First-principles data

The band of the symmetric N-C stretch of CH3 bonded to N (2 modes per cell) at the reacting site after the step O-H* + Mo(NMe2)4 → O-Mo(NMe2)3* + HNMe2 on α-cristobalite SiO2(101) with a single-silanol density of 4.9 nm⁻² (supercell cross-section 1.6 nm²) was studied in PBEsol (remark: not checked against measurements; the product may have lower forms; rough, from few k-points), where its in-plane infrared intensity Ix + Iy per cell equals 55 km/mol.